| compound | symmetry | system | functional | result |
|---|---|---|---|---|
| SrAgAs | No. 194 | - | LDA | formation energy -0.83 eV per atom |
| Ga3AsSb2 | P3m1 | neutral Cu interstitial, 24-atom cell | rVV10 | density of states within about 0.4 eV of the Fermi level 0.138 states/eV per atom |
| Mo2SSe2Te | No. 11 | - | HSE06@PBE | calculated smallest direct gap 1.761 eV |
| Ga4Al3Sb7 | No. 8 | - | PBE | calculated widest gap near the Fermi level 0.486 eV; calculated gap between filled and empty levels 0.486 eV |